First-principles data

r2SCAN run on Be and Hf co-doped wurtzite GaN (12.5% and 12.5% of cation sites, respectively), stress-free, one quasi-random Ga36Be6Hf6N48 cell, single domain (remark: not checked against measurements) finished: elastic stiffness C11 = 320 GPa, elastic stiffness C12 = 132 GPa, elastic stiffness C13 = 117 GPa, elastic stiffness C33 = 291 GPa, elastic stiffness C44 = 90 GPa